First-principles data

Q: What does r2SCAN+rVV10 give for H₂BOF₃·H₂O (P2₁/c)?
A: The electron mass (at 2° from [10−1]) is 0.58 m_e and the electron mass (across that direction) is 0.59 m_e.

Task: estimate the r2SCAN result for NH4YbCl3 (R3).
Answer: electron mass (in the ab plane) 0.47 m_e and electron mass (along c) 0.45 m_e

Q: What does r2SCAN+U give for Ba2FeTeO6 (C2/m)?
A: The electron mass (at 2° from the normal to the bc plane) is 0.57 m_e, the electron mass (along b) is 0.58 m_e and the electron mass (at 2° from c) is 0.60 m_e.

Q: What does r2SCAN give for NaPdAuO₄ (Imma)?
A: The electron mass (along b) is 4.5 m_e, the electron mass (along a) is 5.1 m_e and the electron mass (along c) is 10 m_e.